Computed values

When S on an interstitial site at the Shockley partial with a 30° angle between Burgers vector and dislocation line in Si in Fd-3m (Burgers vector 1/6⟨112⟩, line along ⟨110⟩, glide plane (111), core structure: glide set, with its core atoms paired along the line, one defect per 15.4 Å of line) is calculated with HSE06 on r2SCAN geometries (remark: the same calculation in r2SCAN missed its lab check), the binding energy to the dislocation (positive if they attract, charge 0) is 1.80 eV.